According to r2SCAN, SnAg$_3$Sc$_4$ (space group P4/mmm, No. 123) has a width of hyperbolic range of 0.00 eV and a mean interband ε2 from 800 to 2500 nm of 23. According to r2SCAN, NiY$_2$Se (space group Cmcm, No. 63) has a width of hyperbolic range of 0.00 eV and a mean interband ε2 from 800 to 2500 nm of 26. According to r2SCAN, CrGeON (space group P4/mmm, No. 123) has a width of hyperbolic range of 0.95 eV and a mean interband ε2 from 800 to 2500 nm of 12. At the r2SCAN level, Ga$_3$Au$_4$ (space group I4/mmm, No. 139) shows a width of hyperbolic range of 0.00 eV and a mean interband ε2 from 800 to 2500 nm of 61.